Q: What does HSE06 hybrid DFT give for a substitutional sulfur impurity at the oxygen site (site 4 of 4) in Mn4MgO8 (space group C2) (1 out of 16) (remark: doubtful: it includes the strain energy of another functional's geometry)?
A: The substitution energy is 3.03 eV.